| compound | system | functional | remark | charge state stable throughout the band gap of Si0.25Ge0.75 [e] |
|---|---|---|---|---|
| regular Si-Si bond near the SiO2/relaxed Si0.25Ge0.75(001) interface | 0.7 Å from interface 2 on the Si0.25Ge0.75 side | HSE06 | one site in one model; shallow levels aren't counted | 0.00 |